| formula | system | functional | remark | initial-state Ga 1s binding-energy shift (relative to its element's mean in the defect-free film) [eV] | initial-state Ga 1s binding-energy shift (relative to the same atom without the defect) [eV] |
|---|---|---|---|---|---|
| amorphous InGaZnO$_4$ generated with a cooling rate of 270 K/ps | Ga atom (bonded to 4 O; 3.83 Å from the defect) at an O vacancy holding two H (charge 0; as two H on metals; the missing O was bonded to 3 Zn; nearest metals Zn at 1.6 Å, Zn at 2.1 Å, Zn at 2.3 Å, Zn at 3.1 Å and In at 3.7 Å) | r2SCAN | not checked against measurements; a learned potential made the glass; with the core hole its sign may differ | 0.13 | -0.09 |